{"compound": "Cd1 I3 Na1", "space_group": "No. 148", "system": "+1% isotropic strain within the (0001) plane", "method": "vdW-DF2", "volume [Å³/atom]": 40.1}
{"compound": "F3 P1 S1", "space_group": "No. 31", "system": "under an applied pressure of 8 GPa", "method": "rev-vdW-DF2", "mean electron mass [m_e]": 0.66}
{"compound": "C6H11NO2", "space_group": "No. 2", "system": "ε = +1.5% along [010], all other strain components zero", "method": "r²SCAN+D3(BJ)", "energy relative to the unstrained cell [meV/atom]": 0.154}
{"compound": "Co1 Ge1 Mn2", "space_group": "No. 123", "method": "BEEF-vdW", "volume [Å³/atom]": 12.2}
{"compound": "C16H11BrO", "space_group": "No. 14", "system": "under an applied pressure of 3 GPa", "method": "HSE06+D3", "lattice constant a [Å]": 8.700, "lattice constant b [Å]": 7.686, "lattice constant c [Å]": 16.73, "density [g/cm³]": 1.901, "mean distance to the nearest neighbour [Å]": 1.173, "shortest distance from H to its first shell of neighbours [Å]": 1.077}
{"compound": "Ba5 Mg1", "space_group": "No. 65", "method": "DFT-PBEsol", "remark": "without LO-TO splitting", "top optical phonon [cm-1]": 134}
{"compound": "Ag2 Cs3 I1", "space_group": "No. 123", "method": "DFT-HSE06", "computed smallest direct gap [eV]": 1.296}
{"compound": "Cr1 S2 Sb3 Se6", "space_group": "No. 12", "method": "rev-vdW-DF2", "energy of formation [eV/atom]": -0.28}